First-principles data

optB88-vdW//rev-vdW-DF2 predicts that the reaction Ru(EtCp)* + O* → Ru* + cyclo[C(CH2CH3)(O)CHCHCHCH]* on Ru(0001) (remark: the same calculation in rev-vdW-DF2 missed its lab check; only an estimate, as no saddle converged) has an activation energy relative to the separately adsorbed reactants of 2.34 eV. r2SCAN + T-matrix and Boltzmann transport gives B_{Be} in wurtzite BeO in P63mc, #186 (+1 charge state, 1 × 10²⁰ defects per cm³, excluding scattering by free carriers, isotropic average) (remark: this method missed its lab check on dopants that give free carriers; the defect's scattering is probably a little low) a reduction in lattice thermal conductivity at 300 K of 28 % and a Δ(1/κ) at 300 K of 1.1 m K/kW. r2SCAN+rVV10 predicts that a free-standing ZrO2 slab (parent phase: polar orthorhombic Pca21, orientation: (001), cation layers: 6) (bulk P ∥ c, 1 × [substitutional N_O on the +P face, H⁺(ads) on the −P face] per 27 Å² cell) (remark: not checked against measurements) has a bulk-referenced out-of-plane strain between cation planes 1 and 2 (labeled from the face with positive bound polarization charge) of -13.0 %, a bulk-referenced out-of-plane strain between cation planes 2 and 3 (labeled from the face with positive bound polarization charge) of 1.7 %, a bulk-referenced out-of-plane strain between cation planes 3 and 4 (labeled from the face with positive bound polarization charge) of -0.8 %, a bulk-referenced out-of-plane strain between cation planes 4 and 5 (labeled from the face with positive bound polarization charge) of 0.6 % and a bulk-referenced out-of-plane strain between cation planes 5 and 6 (labeled from the face with positive bound polarization charge) of -1.3 %. transition-state theory on optB88-vdW//r2SCAN+rVV10 (no better than guessing on published processes) predicts that the initial uptake of MoOF4 with no inhibitor on clean TiN(100) versus amorphous SiO2 with a surface OH density of 4.1 per nm² (precursor partial pressure 10 Pa) (remark: r2SCAN+rVV10 missed its lab check on sticking probabilities; first steps on ideal surfaces, not a film's selectivity; one patch of a glass that a learned potential made; the slab has a lower form; this approach missed its lab check on selectivity; uptake on TiN(100) may be too high) has a log10 of the uptake rate on TiN(100) over that on SiO2 at 250 °C of 0.1, a log10 of the uptake rate on TiN(100) over that on SiO2 at 400 °C of 0.8 and a log10 of the uptake rate on TiN(100) over that on SiO2 at 550 °C of 1.5. r2SCAN meta-GGA predicts that Zr on Si's site in β-Si3N4 in P63/m (neutral) has a Zr–N distance to the 3 nearest N neighbors of 2.00 angstrom, a radial force constant k_r between Zr and each of its 3 nearest N neighbours of 18.1 eV/Å², a separation between zirconium and its 4th closest neighboring nitrogen atom of 2.02 angstrom and a Zr–N stretching force constant for the 4th nearest N atom of 16.1 eV/Å². r2SCAN with semicore states predicts that an O atom (bonded to 2 In and 1 Ga at 1.84 to 2.24 Å) in a-InGaO (In:Ga = 1:1) (no defects, quench #1) (remark: such values missed their lab check; a learned potential made the glass) has a C_Q(¹⁷O) of 5.65 MHz. r2SCAN meta-GGA gives an O atom (neighbours Ga at 1.90 Å (which has 4 O), Ga at 1.90 Å (4 O), Ga at 2.04 Å (4 O); 2.67 Å from the defect) at an O vacancy holding one H (charge -1; as H on metal; the missing O was bonded to 2 Ga and 1 Zn; nearest metals In at 1.8 Å, Zn at 2.1 Å, Ga at 2.7 Å, In at 3.0 Å and Ga at 3.1 Å) in amorphous InGaZnO_x (In/Ga/Zn molar ratio 1/1/2) (remark: not checked against measurements; a learned potential made the glass; it may ionize in a larger cell; metals trap two of the electrons, and in HSE06 such forms are almost never as stable as charge +1; without the cell's charged background, about 0.2 eV higher per unit of positive charge; with the core hole its sign may differ) an initial-state contribution to the O 1s binding energy shift from the average over O atoms in the defect-free film of 0.22 eV and an O 1s BE shift (initial state only, same atom, defective minus pristine) of 0.94 eV. ωB97M-V//ωB97X-D3(BJ) gives the gas-phase dissociative electron attachment e⁻ + SnCl3(OMe) → SnCl3 + OCH3⁻ (remark: not checked against measurements) a thermodynamic threshold (T = 0 K) of 1.55 eV. r2SCAN meta-GGA predicts that B at the Σ7 (321)[-111] symmetric tilt grain boundary in bcc W (one solute atom per 0.94 nm²) (remark: this method missed its lab check) has an impurity segregation energy at the preferred site with respect to an interstitial position in bulk W (negative = exothermic) of -3.54 eV. scalar-relativistic r2SCAN gives the hydrogen–fluorine neutral-atom pair in isolation (zero of energy at infinitely separated atoms, lowest electronic state obtained) (remark: not checked against measurements) an interaction energy ΔE_int at 0.05 Å of 1930.3 eV, an interaction energy ΔE_int at 0.07 Å of 1246.0 eV, an interaction energy ΔE_int at 0.1 Å of 759.4 eV, an interaction energy ΔE_int at 0.125 Å of 544.2 eV, an interaction energy ΔE_int at 0.15 Å of 406.1 eV and an interaction energy ΔE_int at 0.2 Å of 241.6 eV. RPBE on rescaled rev-vdW-DF2 geometries predicts that Ta in place of one Rh atom 0.7 Å below the stepped Rh(211) surface (remark: the same calculation in rev-vdW-DF2 missed its lab check on pure metals) has a reaction energy ΔE for host + Ta(s) → Ta-substituted host + Rh(s) of -1.87 eV and an energy of the impurity at this site relative to the same kind of site 4.5 Å deep (negative means more stable here) of 0.00 eV. LAK on r2SCAN geometries predicts that an In atom (with a share of the trapped electrons; neighbours O at 2.12, 2.17, 2.17, 2.33 and 2.47 Å; nearest metal In at 3.16 Å; 2.07 Å from the defect) at an O vacancy (charge 0; the missing O was bonded to 3 In and 1 Zn; nearest metals In at 1.7 Å, In at 2.1 Å, Zn at 2.3 Å, In at 2.4 Å and Zn at 3.3 Å) in amorphous InGaZnO_x (In/Ga/Zn molar ratio 4/1/1) (remark: such values missed their lab check, which had only other elements; a learned potential made the glass; it may ionize in a larger cell) has a C_Q(¹¹⁵In) of 260 MHz and a quadrupolar asymmetry of 0.56. r2SCAN with half a core hole predicts that an O atom (neighbours Zn at 2.00 Å (which has 4 O), In at 2.03 Å (6 O), In at 2.09 Å (5 O); 3.78 Å from the defect) at an O vacancy (charge 0; the missing O was bonded to 3 In; nearest metals In at 1.9 Å, In at 2.1 Å, In at 2.4 Å, Ga at 3.3 Å and Ga at 3.6 Å) in amorphous InGaZnO4 of low density (4.75 g/cm³) (remark: such values missed their lab check; a learned potential made the glass) has an E_onset(with defect) − E_onset(without defect) for the same atom's O K-edge absorption of -0.47 eV and a shift of the intensity-weighted mean energy of the O K-edge absorption vs. the same atom with the defect absent of 0.46 eV. HSE06 hybrid DFT predicts that Hf_{Al} in wurtzite AlN in P63mc, #186 (lowest formation energy configuration for each q) (remark: the spin is unsure; not checked against measurements) has a trace of the relaxation volume tensor for q = -1, E_F at the VBM of 11.2 Å^3, a charge-state -1 relaxation volume, Fermi level pinned to the conduction band edge of 4.2 Å^3, a strain derivative of the defect formation energy, dE_f/dε, for biaxial tension in the (001) plane, q = -1, E_F at the VBM of -393 meV/%, a dE_f/dε for uniaxial stress ∥ [100] (ε > 0 in tension, q = -1, E_F = E_VBM, min. over orientations) of -141 meV/% and a maximum strain derivative of the defect formation energy over orientations, uniaxial tension along [100], charge state -1, Fermi level at the VBM of -139 meV/%. PBEsol ΔSCF on r2SCAN+rVV10 geometries gives a Cl atom (in Cl2H2MoO2; bonded to Mo) of the adsorbed product of the step O-MoCl3(OH)* + H2O → O-MoCl2(OH)2* + HCl (earlier: MoCl5 binds at O-H and loses Cl as HCl, then H2O replaces the grafted group's Cl with OH, releasing HCl) on SiO2(101) (α-cristobalite, single SiOH: 4.9 nm⁻²) (areal coverage of 0.61 per square nanometer) (remark: not checked against measurements; the product may have lower forms) a Cl 2p3/2 core-level shift (CLS) from the line of Cl bound to H in gas-phase HCl of -2.21 eV. HSE06 on r2SCAN geometries gives an In atom (with a share of the trapped electrons; neighbours O at 2.10, 2.19, 2.29 and 2.38 Å; nearest metal Ga at 3.05 Å; 4.1 Å from the defect) at interstitial H (charge -1; as a hydroxyl; nearest metals Zn at 2.3 Å, Ga at 2.4 Å, In at 2.6 Å, In at 2.6 Å and In at 2.9 Å) in amorphous InGaZnO_x (In/Ga/Zn molar ratio 10/1/1) (remark: such values missed their lab check, which had only other elements; a learned potential made the glass; it may ionize in a larger cell; metals trap two of the electrons, and in HSE06 such forms are almost never as stable as charge +1; includes a lasting rearrangement of the glass; the sign means little, as η is near 1) a C_Q(¹¹⁵In) of 335 MHz and a quadrupolar asymmetry of 0.90. r2SCAN meta-GGA predicts that TiN in Fm-3m (in tension along [211], other stresses relaxed) has a strain perpendicular to both the pulling direction and [01-1] at 15% axial extension of -3.2 %, a strain perpendicular to both the pulling direction and [01-1] at 17.5% axial extension of -3.4 % and a strain perpendicular to both the pulling direction and [01-1] at 20% axial extension of -3.7 %. ωB97M-V/SMD//B3LYP-D4 with no outer waters gives the [Ga(C3H4N2)(OH)(H2O)4]²⁺ complex in water (octahedral, singlet, ligand bound by 1 ring N, protonated at ring N; ligand, in any protonation state: pyrazole) an intrinsic atomic orbital (IAO) charge of the Ga atom of 1.33 e, an intrinsic atomic orbital charge on the pyrazole ligand of 0.31 e, a net IAO charge on coordinated hydroxide of -0.55 e, an IAO group charge averaged over the water ligands of 0.23 e and an IAO partial charge of the most positively charged hydrogen atom of 0.449 e. r2SCAN+rVV10 gives the reaction Zr(NMe2)4 → C8H23N4Zr* + H* (by C-H scission; Zr(NMe2)4 = tetrakis(dimethylamido)zirconium) at a full inhibitor layer of acetic acid (bound by AcOH → C2H3O2* + ½ H2; 6.7 per nm²) on bare Cu(111) (1.48 nm² cell) (remark: not checked against measurements; the inhibitors move aside, over an unknown barrier) a reaction energy to the adsorbed products, relative to the separated reactants of -0.32 eV. RPBE//rev-vdW-DF2 predicts that an adlayer of CN on Si-terminated MnP-type RhSi(011) (axes b < a < c) (1.58 nm² cell) (remark: not checked against measurements; the surface itself rearranges; lies above a mixture of thinner and denser layers in rev-vdW-DF2) has an adlayer energy of formation normalized per adsorbate, 8.8 adsorbates per nm², reference gases CH4, NH3 and H2 of 3.30 eV. r2SCAN-D4//ωB97X-D3(BJ) gives the gas-phase dissociative ionization e⁻ + BuPO3H2 → nBu + PO(OH)2⁺ + 2 e⁻ (parent molecule: butylphosphonic acid) (remark: not checked against measurements) a thermodynamic threshold (T = 0 K) of 11.70 eV. r2SCAN+rVV10 predicts that the reaction Ge2H6(g) → GeH3* + GeH3* (dissociative adsorption) at the two atoms of one dimer (bare Ge and bare Ge) on strained Si0.75Ge0.25(001)-(2×1):H, lattice-matched in plane to Si (−1.0%), with the reaction site excluded from the H coverage (in-plane supercell area 2.36 nm²) (remark: this method missed its lab check on barriers; one random arrangement of the alloy; other bonds change too; the product isn't quite the equation's) has an activation energy of the reverse reaction of 1.03 eV. ωB97M-V//ωB97X-D3(BJ) predicts that dissociative electron ionisation of isolated W(CO)(NH3) (products: W(NH3), CO⁺, 2 e⁻) (remark: not checked against measurements) has a thermodynamic threshold (T = 0 K) of 15.66 eV. r2SCAN-D4//ωB97X-D3(BJ) gives the dissociation of an isolated GeH3Br molecule into GeH2Br and H⁻ upon capture of a free electron (remark: not checked against measurements) a thermodynamic threshold (T = 0 K) of 2.67 eV. B2GP-PLYP-D3(BJ)//ωB97X-D3(BJ) predicts that the dissociation of gaseous InCl(OH) into InCl and OH (remark: not checked against measurements) has a dissociation energy at 0 K of 1.55 eV. PBEsol + a Boltzmann size-effect model gives C54 TiGe2 (orientation average, monocrystalline, completely diffuse surface scattering, lattice constants a < b < c) (remark: not checked against measurements; its bulk resistivity comes from a calculation that missed its lab check) a ρ_film (5 nm, 295 K) of 26.8 uOhm cm, a ρ_film (10 nm, 295 K) of 20.1 uOhm cm, a ρ_film (20 nm, 295 K) of 16.5 uOhm cm and a ρ_film (50 nm, 295 K) of 14.4 uOhm cm. ωB97X-D3(BJ) predicts that the reactant complex of the gas-phase protolysis MoOCl4 + (CH3)3CNH2 → MoO((CH3)3CNH)Cl3 + HCl (calculated as a singlet) has a distance between the Mo and Cl atoms whose bond is broken in the reaction of 2.32 angstrom, a bond order (Mayer) of the Mo–Cl bond broken on going from reactants to products of 1.04, a distance between the H and N atoms whose bond is broken in the reaction of 1.02 angstrom, a bond order (Mayer) of the H–N bond broken on going from reactants to products of 0.95, a distance between the Mo and N atoms that become bonded in the reaction of 2.46 angstrom and a MBO(Mo–N) for the bond formed during the reaction of 0.33. B2GP-PLYP-D3(BJ)//ωB97X-D3(BJ) predicts that the gas-phase dissociative ionization e⁻ + TiCpCl2 → TiCpCl + Cl⁺ + 2 e⁻ (remark: not checked against measurements) has a thermodynamic threshold (T = 0 K) of 17.38 eV. PBE0-D3(BJ) gives gaseous RuO2 a d(Ru-O), centre to ligand of 1.661 angstrom, a central Ru atomic charge from intrinsic atomic orbitals of 1.21 e and a q_Bader(Ru), central atom of 1.55 e. HSE06 hybrid DFT predicts that C_{i} in zincblende AlSb (chemical potentials referenced to the elemental phases) (remark: a lower state may be missing; not checked against measurements) has a defect formation energy at mid-gap of 4.38 eV, a ground-state defect charge for E_F − E_V = E_g/2 of 0.00 e, a charge-state +1 formation energy (E_F at the VB maximum) of 4.16 eV, a charge-state 0 formation energy (E_F at the VB maximum) of 4.38 eV, a charge-state -1 formation energy (E_F at the VB maximum) of 5.38 eV and a charge-state -2 formation energy (E_F at the VB maximum) of 6.54 eV. rev-vdW-DF2//r2SCAN+rVV10 gives ZnEt2 adsorbed on a free monolayer of WSe2 (associative (non-dissociative) adsorption at 0.66 nm⁻²) (remark: not checked against measurements) an adsorption energy (negative if bound) of -0.45 eV. HSE06 + Boltzmann transport with a constant mean free path predicts that CaGaN in P4/nmm, #129 (relaxed using the r2SCAN functional) (remark: the same calculation in r2SCAN missed its lab check; so anisotropic that a polycrystal's value can lie far from the mean) has a normal Hall coefficient at 295 K (low field along a, negative for n-type conduction) of -8.43 ×10⁻¹⁰ m³/C, a low-field ordinary Hall coefficient R_H at 295 K for B ∥ c of -1.55 ×10⁻¹⁰ m³/C and a direction-averaged ordinary low-field Hall coefficient R_H at 295 K (negative for electrons) of -6.14 ×10⁻¹⁰ m³/C.